Simulation summary

a-Ge$_{15}$As$_{22}$Se$_{63}$ (at.%) was studied in HSE06 hybrid DFT (remark: a learned potential made the glass), where its calculated E$_g$ excluding tail states equals 2.37 eV.
Within r2SCAN+rVV10, a-Ge$_{26}$Si$_{23}$Te$_{51}$ (at.%) (remark: a learned potential made the glass) is found to have a gravimetric density of 4.750 g/cm³, an elastic modulus (E) of 26.1 GPa, a mean coordination number ⟨r⟩ of 2.97, a bond length averaged over all bonds of 2.582 Å and a formation energy of 0.0627 eV per atom.
Within r2SCAN+rVV10, a-ZrO$_2$–TiO$_2$–SiO$_2$–Y$_2$O$_3$ (47.6 mol% ZrO$_2$, 25.9 mol% TiO$_2$, 18.4 mol% SiO$_2$, 8.1 mol% Y$_2$O$_3$) (remark: a learned potential made the glass) is found to have a gravimetric density of 4.498 g/cm³, an elastic modulus (E) of 117 GPa, an average cation coordination of 5.78, a bond length averaged over all bonds of 2.059 Å and a formation energy of -3.48 eV per atom.
a-B$_2$O$_3$–SiO$_2$–CaO (39.9 mol% B$_2$O$_3$, 33.6 mol% SiO$_2$, 26.6 mol% CaO) was studied in r2SCAN with HSE06's shift (remark: a learned potential made the glass), where its calculated Tauc gap equals 6.93 eV and its RI at 633 nm equals 1.552.
Within r2SCAN+rVV10, a-HfO$_2$–Al$_2$O$_3$–ZrO$_2$–Y$_2$O$_3$ (50.9 mol% HfO$_2$, 15.4 mol% Al$_2$O$_3$, 30.8 mol% ZrO$_2$, 3 mol% Y$_2$O$_3$) (remark: a learned potential made the glass) is found to have a gravimetric density of 6.799 g/cm³, an elastic modulus (E) of 143 GPa, an average cation coordination of 6.00, a bond length averaged over all bonds of 2.068 Å and a formation energy of -3.59 eV per atom.
Within r2SCAN with HSE06's shift, a-Al$_2$O$_3$–TiO$_2$–HfO$_2$ (53.8 mol% Al$_2$O$_3$, 38.5 mol% TiO$_2$, 7.7 mol% HfO$_2$) (remark: a learned potential made the glass) is found to have a calculated Tauc gap of 4.40 eV and a RI at 633 nm of 1.885.
Within r2SCAN with HSE06's shift, a-Si$_{0.56}$Ba$_{0.31}$Zr$_{0.13}$O$_{1.36}$N$_{0.22}$ (remark: a learned potential made the glass) is found to have a calculated Tauc gap of 4.64 eV and a RI at 633 nm of 1.748.
Within r2SCAN with HSE06's shift, a-As$_{25}$Sb$_{38}$Se$_{37}$ (at.%) (remark: a learned potential made the glass) is found to have a RI at 1550 nm of 4.077.
Within r2SCAN meta-GGA, a-Ge$_{21}$As$_{46}$Se$_{33}$ (at.%) (remark: a learned potential made the glass) is found to have a static k value of 12.2.
a-N$_{55}$Si$_{45}$ (2.805 g/cm3) was studied in r2SCAN with HSE06's shift (remark: a learned potential made the glass; this method failed a lab check: refractive index), where its RI at 633 nm equals 2.155.
a-HfO$_2$–SnO$_2$–ZnO–In$_2$O$_3$ (33 mol% HfO$_2$, 28.6 mol% SnO$_2$, 28.6 mol% ZnO, 9.9 mol% In$_2$O$_3$) was studied in r2SCAN+rVV10 (remark: a learned potential made the glass), where its gravimetric density equals 7.360 g/cm³, its elastic modulus (E) equals 117 GPa, its average cation coordination equals 5.59, its bond length averaged over all bonds equals 2.081 Å and its formation energy equals -2.38 eV per atom.
a-SiO$_2$–BaO–GeO$_2$ (88 mol% SiO$_2$, 6 mol% BaO, 6 mol% GeO$_2$) was studied in r2SCAN+rVV10 (remark: a learned potential made the glass), where its gravimetric density equals 2.556 g/cm³, its elastic modulus (E) equals 61.1 GPa, its average cation coordination equals 4.17, its bond length averaged over all bonds equals 1.757 Å and its formation energy equals -2.92 eV per atom.
Within r2SCAN meta-GGA, amorphous In82Zn13Si5 oxide (remark: a learned potential made the glass) is found to have a static k value of 14.9.
Within r2SCAN+rVV10, amorphous Pb46Hf30Al24 oxide (remark: a learned potential made the glass) is found to have a gravimetric density of 7.591 g/cm³, an elastic modulus (E) of 62.7 GPa, an average cation coordination of 4.93, a bond length averaged over all bonds of 2.171 Å and a formation energy of -2.62 eV per atom.
amorphous Hf30Te70 oxide was studied in r2SCAN with HSE06's shift (remark: a learned potential made the glass), where its calculated Tauc gap equals 3.70 eV and its RI at 633 nm equals 2.082.
amorphous Ta52Al29Pb19 oxide was studied in r2SCAN+rVV10 (remark: a learned potential made the glass), where its gravimetric density equals 6.885 g/cm³, its elastic modulus (E) equals 73.0 GPa, its average cation coordination equals 5.32, its bond length averaged over all bonds equals 2.047 Å and its formation energy equals -2.86 eV per atom.
Within r2SCAN meta-GGA, a-Ga$_2$O$_3$–SnO$_2$–ZnO (40.8 mol% Ga$_2$O$_3$, 47.9 mol% SnO$_2$, 11.3 mol% ZnO) (remark: a learned potential made the glass) is found to have a static k value of 12.6.
amorphous Sn56Zn26Ga11In7 oxide was studied in r2SCAN with HSE06's shift (remark: a learned potential made the glass), where its RI at 633 nm equals 2.063.
amorphous Si81Li12B7 oxide was studied in r2SCAN with HSE06's shift (remark: a learned potential made the glass), where its calculated Tauc gap equals 7.46 eV and its RI at 633 nm equals 1.485.
a-Hf$_{0.68}$Al$_{0.26}$Zr$_{0.06}$O$_{1.16}$N$_{0.47}$ was studied in r2SCAN with HSE06's shift (remark: a learned potential made the glass), where its calculated Tauc gap equals 3.92 eV and its RI at 633 nm equals 2.222.
a-La$_2$O$_3$–HfO$_2$ (57.5 mol% La$_2$O$_3$, 42.5 mol% HfO$_2$) was studied in r2SCAN with HSE06's shift (remark: a learned potential made the glass), where its calculated Tauc gap equals 5.10 eV and its RI at 633 nm equals 2.069.
amorphous Ba37Si34Ge29 oxide was studied in r2SCAN meta-GGA (remark: a learned potential made the glass), where its static k value equals 9.87.
Within r2SCAN+rVV10, amorphous Sb16Ge15Te62Se7 (remark: a learned potential made the glass) is found to have a gravimetric density of 5.604 g/cm³, an elastic modulus (E) of 21.5 GPa, a mean coordination number ⟨r⟩ of 2.61, a bond length averaged over all bonds of 2.762 Å and a formation energy of 0.0169 eV per atom.
a-ZnO-SnO$_2$ (molar ratio 54:46) was studied in r2SCAN with HSE06's shift (remark: a learned potential made the glass), where its RI at 633 nm equals 2.074.